θ-CuAl2 with W substituted on Cu sites at the (101)[010] symmetric tilt grain boundary (areal solute density 1/0.92 nm⁻²) was studied in DFT (PBEsol) (remark: not checked against measurements; a lower structure of the clean boundary exists), where its solute segregation energy to the energetically preferred site from a substitutional site in bulk CuAl2 (negative if bound) equals -0.10 eV.

Within ωB97M-V//ωB97X-D3(BJ), the Cl⁻ + PCl(SH) dissociation channel of isolated PCl2(SH)⁻ (remark: not checked against measurements) is found to have an energy of dissociation at 0 K of 1.06 eV.

the N_O defect in a-In-Zn-O (In/Zn = 1/5) was studied in DFT (r2SCAN) (remark: a learned potential made the glass; not checked against measurements, and a related check on crystals missed), where its standard deviation over sites of the Fermi level at which charge states +1 and -1 have equal formation energy equals 0.18 eV and its standard deviation over sites of the (+1/-1) transition level above the valence band maximum equals 0.21 eV.

Within r²SCAN+rVV10//rev-vdW-DF2, surface-bound CH3C(CH2)(CH3)N on silicon-terminated TaSi2(10-12) (remark: the same calculation in rev-vdW-DF2 missed its lab check) is found to have an energy of formation from CH4(g), NH3(g) and H2(g) of 1.85 eV.

the Al-terminated Al3Ti(110) surface with one Al atom at 4.0 Å depth replaced by Ga was studied in rev-vdW-DF2 (remark: this method missed its lab check on pure metals), where its E_form(Ga_Al) with respect to GaH3(g) − 3/2 H2(g) and solid Al equals -1.55 eV.

Within ωB97M-V/SMD//B3LYP-D4 with no outer waters, the [Cu(C2H8N2)2]⁺ cation in water (distorted tetrahedral, singlet, ligand bound by 4 amine N; ligand, in any protonation state: ethylenediamine) is found to have an E_HOMO of -7.730 eV, an E(LUMO) (may correspond to a diffuse state) of 0.988 eV, a ΔG_solv (implicit solvent) of -195.7 kJ/mol and an electric dipole moment μ (centre-of-mass origin) of 0.04 D.

germanium at the coincidence-lattice interface of copper (111) with the nitrogen-terminated (111) face of TiN (1 solute per 0.66 nm², 4:3 surface unit cell match, twist angle 30°, TiN strain -2.4% and -2.4%) was studied in DFT (PBEsol) (remark: the same calculation in r2SCAN missed its lab check; an idealized interface, with no sites tried inside the TiN), where its Rice-Wang strengthening energy per solute atom (positive = strengthening, negative = embrittling), solute remaining on the Cu surface equals -0.79 eV.

pentaniobium trisilicide (I4/mcm) (r2SCAN lattice parameters and atomic positions) was studied in DFT (r2SCAN), where its a-axis ρ₀λ figure of merit in the constant-mean-free-path approximation equals 18.4 ×10⁻¹⁶ Ω m², its resistivity–mean free path product for transport along c, constant-λ approximation equals 16.6 ×10⁻¹⁶ Ω m² and its resistivity × mean free path (constant MFP, based on direction-averaged conductivity) equals 17.8 ×10⁻¹⁶ Ω m².